DFT results

[DD-r2SCANH] rhombohedral scandium sesquioxide (Sc2O3) [R-3c, no. 167]: lowest direct band-to-band transition energy minus band gap in DD-r2SCANH = 0.16 eV